Simulation summary

1. amorphous In-Zn-O with In:Zn = 1:5, Zn atom (bonded to 4 O; 3.21 Å from the defect) at an O vacancy (charge 0; the missing O was bonded to 4 Zn; nearest metals Zn at 1.7 Å, Zn at 1.8 Å, Zn at 1.9 Å, Zn at 2.1 Å and Zn at 3.2 Å): LAK on r2SCAN geometries (remark: such values missed their lab check; a learned potential made the glass; it may ionize in a larger cell) nuclear quadrupole coupling constant C_Q of ⁶⁷Zn -14.0 MHz
2. amorphous Ga-Zn-O with Ga:Zn = 1:2, Zn atom (bonded to 4 O at 1.91 to 2.11 Å), defect-free, quenched sample 4: LAK on r2SCAN geometries (remark: such values missed their lab check; a learned potential made the glass) nuclear quadrupole coupling constant C_Q of ⁶⁷Zn 24.9 MHz
3. amorphous multicomponent oxide with In, Ga and Zn cations in a mole ratio of 1:3:6, Zn atom (bonded to 4 O; 3.82 Å from the defect) at an O vacancy with one H 4.2 Å away (charge -1; as H on metal; the missing O was bonded to 1 Ga and 3 Zn; the metals nearest to the vacant site are Zn at 1.4 Å, Zn at 1.4 Å, Zn at 1.6 Å, Zn at 3.4 Å and Zn at 3.4 Å): DFT-r2SCAN (remark: such values missed their lab check; a learned potential made the glass; metals trap two of the electrons, and in HSE06 such forms are almost never as stable as charge +1) nuclear quadrupole coupling constant C_Q of ⁶⁷Zn -15.7 MHz, EFG asymmetry parameter η 0.81
4. amorphous In-Ga-Zn oxide (In:Ga:Zn = 3:1:1), Zn atom (bonded to 4 O; 2.68 Å from the defect) at interstitial H (charge +1; as a hydroxyl; nearest metals Ga at 2.4 Å, Zn at 2.4 Å, Zn at 2.7 Å, In at 3.0 Å and In at 3.2 Å): DFT-r2SCAN (remark: such values missed their lab check; a learned potential made the glass; the sign means little, as η is near 1) nuclear quadrupole coupling constant C_Q of ⁶⁷Zn -27.6 MHz, EFG asymmetry parameter η 0.91